{"compound": "surface with H-Si-O-Si(O)-OH dimer units", "method": "r2SCAN ΔSCF with a full core hole", "Si 2p shift of the left atom [eV]": 1.16, "Si 2p shift of the right atom [eV]": 2.10}
{"compound": "F–Si(O)–Si–H dimer at a strain of −1%", "method": "VASP (PBE, initial state)", "Si 2p shift of the left atom [eV]": 0.91, "Si 2p shift of the right atom [eV]": -0.17}
{"compound": "H2N–Si(CH2)–Si–NH2 dimers", "method": "VASP (PBE, half hole)", "Si 2p shift of the left atom [eV]": 0.51, "Si 2p shift of the right atom [eV]": 0.56}
{"compound": "H-Si-O-Si(O)-PH2 dimer structure at an applied strain of −1%", "method": "Quantum ESPRESSO (PBE, equivalent core)", "Si 2p shift of the left atom [eV]": 1.26, "Si 2p shift of the right atom [eV]": 1.74}
{"compound": "H–Si–Si–F dimers", "method": "r2SCAN ΔSCF with a full core hole", "Si 2p shift of the left atom [eV]": 0.15}
{"compound": "oxygen-bridged silicon dimer with H3C– (left) and –OH (right) terminations at a strain of +1.5%", "method": "Quantum ESPRESSO (PBE, equivalent core)", "Si 2p shift of the left atom [eV]": 1.25, "Si 2p shift of the right atom [eV]": 1.80}
{"compound": "H2N–Si–O–Si(NH)–OH dimers at +0.5% strain", "method": "Quantum ESPRESSO (PBE, equivalent core)", "Si 2p shift of the left atom [eV]": 1.66, "Si 2p shift of the right atom [eV]": 2.05}
{"compound": "H3C–Si–O–Si(O)–CH3 surface dimer", "method": "VASP (PBE, initial state)", "Si 2p shift of the left atom [eV]": 0.43, "Si 2p shift of the right atom [eV]": 0.53}
{"compound": "H2N–Si–Si–H dimers at −0.5% strain", "method": "Quantum ESPRESSO (PBE, equivalent core)", "Si 2p shift of the left atom [eV]": 0.71, "Si 2p shift of the right atom [eV]": 0.27}
{"compound": "H2N-Si(O)(O)-Si-PH2 dimer structure at ε = −0.5%", "method": "Quantum ESPRESSO (PBE, equivalent core)", "Si 2p shift of the left atom [eV]": 2.70, "Si 2p shift of the right atom [eV]": 0.44}
{"compound": "H3C–Si(O)–Si–Br surface dimer at +1.5% strain", "method": "r2SCAN ΔSCF with a full core hole", "Si 2p shift of the left atom [eV]": 0.72, "Si 2p shift of the right atom [eV]": 0.74}
{"compound": "Si–O–Si(NH) dimer capped with H3C (left) and OH (right) at +0.5% applied strain", "method": "Quantum ESPRESSO (PBE, equivalent core)", "Si 2p shift of the left atom [eV]": 1.33, "Si 2p shift of the right atom [eV]": 2.01}